According to r²SCAN+rVV10, a surface Ga atom (bonded to 4 N, and to Hf of the adsorbate; 1.2 Å below the adsorbate-free surface's top heavy atom) beside the adsorbed product of the step HfCl4 → HfCl3* + Cl* on clean GaN(10-10) surface (adsorption density 1.01 nm⁻²) (remark: the product may have lower forms) has a length of the shortest gallium–nitrogen bond of 1.85 Å, a longest Ga–N bond length of 2.01 Å and a distance from surface Ga to the bonded Hf atom of the adsorbate of 2.67 Å.